DFT results

At the r2SCAN+SOC level, the (001) surface of DyVO4 (I41/a) (5.6 Å film) shows an IP of 6.50 eV.
According to r²SCAN, a neutral vacant Cd site (Va(Cd)) in a sheet of cadmium iodide (CdI2) (36-atom supercell) has an IP of 6.71 eV.
According to r²SCAN, a (10-10)-oriented trigonal MgZn2F6 surface (P-31m) (film thickness 13.3 Å) has an IP of 8.02 eV.
According to HSE, the (110) surface of CsO (Cmce) (15.9 Å film) has an IP of 2.61 eV.
According to LDA, the (100) surface of MgZn2Se2Te (Imm2) (4.1 Å film) has an IP of 6.18 eV.
According to r2SCAN+D3(BJ), a two-dimensional (2D) nanosheet of monoclinic magnesium metagermanate (MgGeO3) (P21/m) (2-layer slab) has an IP of 8.34 eV.
At the HISS level, a (010)-oriented monoclinic Cd2SeTe surface (Cm) (film thickness 8.9 Å) shows an IP of 6.29 eV.
At the r2SCAN+rVV10 level, a (100)-oriented TlSe-type InGaTe2 surface (I4/mcm) (film thickness 12.4 Å) shows an IP of 5.10 eV.
At the GGA-PBEsol level, a (100)-oriented orthorhombic MgCdZnTe3 surface (Imm2) (film thickness 8.9 Å) shows an IP of 5.41 eV.
According to EV93, a two-dimensional (2D) nanosheet of monoclinic Hf3Zr2S4Se6 (Cm) (2-layer slab) has an IP of 5.48 eV.
At the HSE06+D3 level, a two-dimensional (2D) nanosheet of monoclinic AgNCO (P21/m) (1L nanosheet) shows an IP of 7.97 eV.
According to GGA-PBEsol, a (010)-oriented monoclinic Al2NP surface (Cm) (film thickness 5.2 Å) has an IP of 5.38 eV.
At the optPBE-vdW level, the (10-10) surface of ZnBi2O6 (P-31m) (9.5 Å film) shows an IP of 7.04 eV.
According to r²SCAN, a (100)-oriented orthorhombic In2PAs surface (Pca21) (film thickness 7.3 Å) has an IP of 5.48 eV.
According to vdW-DF2, a (010)-oriented monoclinic Hg3S2Se surface (Cc) (film thickness 19.0 Å) has an IP of 5.41 eV.
At the GGA-PBEsol level, a (110)-oriented monoclinic Rb3BAs2 surface (C2/c) (film thickness 6.5 Å) shows an IP of 2.68 eV.